DFT results

| Crystal | Space group | Case | Functional | Remark | Result |
|---|---|---|---|---|---|
| SrPb2Te3 | Immm | - | GGA-PBEsol | - | formation energy -0.8 eV/atom |
| tetragonal strontium palladium zinc arsenide (SrPdZnAs2) | No. 119 | - | LDA | doubtful: it includes the strain energy of another functional's geometry | formation energy -0.7 eV/atom |
| tetragonal Sr-Ir-Pt-In compound Sr2IrPt3In4 | No. 115 | - | optB88-vdW | - | density of states N(E) averaged over approximately EF ± 0.2 eV 0.493 states/eV per atom |
| Al2TeS4 | C2/m | +3% shear strain between [010] and [100] | r²SCAN+D3(BJ) | - | conduction-band effective mass 0.43 m0 |
| tetragonal rubidium sodium manganese oxide (RbNa2MnO4) | No. 82 | - | GGA-PBEsol | - | computed VBM–CBM gap 1.0 eV |
| triclinic CoGa2SSe3 | No. 1 | - | PET-OMat-S+D3(BJ) (machine-learned potential) | not the ground state | volume per atom 23 A^3/atom |
| monoclinic Cd6SSeTe4 | No. 8 | - | vdW-DF2 | - | vt (polycrystal) 1.274 km s⁻¹; θD^el 127.5 K |
| triclinic N2S7 | No. 2 | - | SG4 | doubtful | conduction-band effective mass 1.64 m0 |